First-principles data

Q: What does r2SCAN+rVV10 give for a 3-layer stack of α-In2Se3 (fourfold side down) in AbBcA CbBaC AbBcA stacking (stacking notation starts at the bottom, capitals mark anions) (remark: not checked against measurements)?
A: The magnitude of the electrostatic potential step across a lone α-In2Se3 layer on this lattice is 1.364 V.